Computed values

Compound & Space group & Case & Functional & Result & measured \\
\hline
Al2BAs3 & I-4m2 & -1.5% biaxial strain in the (110) plane & HSE06 hybrid DFT & theoretical direct band gap 1.493 eV & - \\
diamond cubic tin & - & - & LAK & theoretical bandgap 0.00 eV & band gap = 0.0 eV (α (gray tin), zero-gap) \\
HfZr$_{2}$TiN$_{4}$ (hafnium zirconium titanium nitride) & P4/mmm & - & DFT (PBEsol) & lattice constant a 4.471 Å; unit cell dimension c 4.471 Å; density 8.636 g cm⁻³; mean nearest-neighbour (NN) spacing 2.236 Å & - \\
B1 calcium sulfide & - & +2% uniaxial strain parallel to [001] & DFT (PBEsol) & B$_{0}$ 58 GPa & unstrained CaS (Fm-3m): bulk modulus = 64 GPa \\